Computed values

Crystal  System  Theory  Zero-point energy EZP [eV]
gaseous GaClI  name: chloroiodogallium  ωB97X-D3(BJ)  0.046